DFT results

Task: estimate the DFT-r2SCAN result for 4H-SiC (P63mc) with Bi on 0.781% of the C sites (3.8×10²⁰ cm⁻³) (periodic array of neutral dopants, site beside 4 Si (hexagonal), at the undoped r2SCAN lattice, site symmetry 3m) (remark: not checked against measurements; another form is close in energy, and other methods may prefer it).
Answer: mean stress-free linear lattice strain 0.315 %, c-axis strain εc for an unconstrained cell 0.328 %, linear strain transverse to c on releasing the cell constraint 0.308 %, linear lattice strain per unit dopant concentration 8.33 Å3 and computed energy gap change attributable purely to doping-induced lattice strain 0.000 eV

Task: estimate the DFT-r2SCAN result for InAlP2:Se (space group P-4m2) with Se substituting 6.25% of P, [Se_P] = 1.4×10²¹ cm⁻³ (ordered alloy, periodic dopants in charge state q = 0, undoped lattice parameters from r2SCAN) (remark: not checked against measurements; rough, as the carriers share unlike valleys).
Answer: mean stress-free linear lattice strain 0.245 %, c-axis strain εc for an unconstrained cell 0.775 %, linear strain transverse to c on releasing the cell constraint -0.019 %, linear lattice strain per unit dopant concentration 1.80 Å3 and computed energy gap change attributable purely to doping-induced lattice strain -0.014 eV

Q: What does DFT-r2SCAN give for bromine-doped In2O3 (Ia-3) with [Br_O] = 1.9×10²¹ cm⁻³ (4.17% of that sublattice) (periodically repeated neutral dopants, lattice constants fixed at the undoped r2SCAN values) (remark: not checked against measurements)?
A: The mean stress-free linear lattice strain is 1.383 %, the linear lattice strain per unit dopant concentration is 7.24 Å3 and the computed energy gap change attributable purely to doping-induced lattice strain is -0.235 eV.

Q: What does r2SCAN+rVV10 give for Hf-doped 2H-MoTe2 (P63/mmc) with 4.17% of Mo sites substituted (5.4×10²⁰ cm⁻³) (bulk layered crystal, periodic array of neutral dopants, at the undoped r2SCAN+rVV10 lattice, site symmetry mm2) (remark: not checked against measurements; another form is close in energy, and other methods may prefer it)?
A: The mean stress-free linear lattice strain is 0.210 %, the c-axis strain εc for an unconstrained cell is -0.161 %, the linear strain transverse to c on releasing the cell constraint is 0.395 %, the linear lattice strain per unit dopant concentration is 3.88 Å3 and the computed energy gap change attributable purely to doping-induced lattice strain is -0.019 eV.

Task: estimate the DFT-r2SCAN result for Si-doped InN (P63mc, 2.78% of In sites substituted, 8.9×10²⁰ cm⁻³) (periodically repeated neutral dopants, lattice constants fixed at the undoped r2SCAN values) (remark: not checked against measurements).
Answer: mean stress-free linear lattice strain -0.398 %, c-axis strain εc for an unconstrained cell -0.310 %, linear strain transverse to c on releasing the cell constraint -0.441 % and linear lattice strain per unit dopant concentration -4.46 Å3